DFT results

We ran r²SCAN on the Mg-Pt-Sn compound Mg₂Pt₃Sn₂ (space group P4̄m2) and found that its net moment is 0.00 μB per atom.
When Na₂Ti₂O₅ (sodium titanium oxide) (space group C2/m) is calculated with AFQMC on cohesion (with the RPA's size correction), the cohesive energy by AFQMC is 5.58 eV per atom and the share of the cohesive energy that comes from correlation is 41 %.
When Cd3Te2Se (space group Cc) is calculated with HSE06, the computed band gap is 1.47 eV.
We ran r²SCAN on Dy₃CrS₆ (dysprosium chromium sulfide) (space group Pnnm) (remark: 4f moments left out; the magnetic order is undecided) and found that its largest atomic moment is 2.78 μB, its magnetisation is 0.18 T and its lead of parallel spins over the best other order is 0.0 meV per magnetic atom.
When KCu₄P₂ (potassium copper phosphide) (space group R3̄m) (spin-paired calculation) is calculated with r²SCAN, the energy of formation is -0.26 eV per atom.
When MgB2O4 (space group C2/c) is calculated with the RPA on formation and cohesion (on r2SCAN's orbitals), the formation energy by the RPA is -2.79 eV per atom and the cohesive energy by the RPA is 5.99 eV per atom.
When Fe3Se8 (space group R-3) is calculated with r2SCAN+rVV10, the computed least direct gap is 0.20 eV and the computed band gap with spin-orbit coupling is 0.09 eV.
We ran r²SCAN on SrP (strontium phosphide) (space group P6̄2m) and found that its bulk modulus is 48 GPa.
When CdZnTe₂ (cadmium zinc telluride) (space group I4̄2d) is calculated with r²SCAN, the bulk modulus is 45 GPa.
When Ba₂CaI₆ (barium calcium iodide) (space group P2₁/c) is calculated with HSE06, the computed band gap is 4.48 eV.
When α-BeH₂ is calculated with r²SCAN, the computed band gap is 6.00 eV.
We ran PBEsol+DMFT at 600 K with a fixed double counting, paramagnetic on NdTiGe (neodymium titanium germanide) (space group P4/nmm) (double counting: fixed, bands: pbesol, kelvin: 600) (remark: 4f levels left out; 4f moments left out) and found that its paramagnet's gap by DMFT is 0.0 eV, its mass enhancement by DMFT is 1.24, its electronic heat capacity coefficient γ by DMFT, per formula unit is 13.3 mJ/(mol K²), its paramagnet's largest lasting local moment along one axis by DMFT is 0.37 μB and its largest instantaneous local moment along one axis by DMFT is 1.66 μB.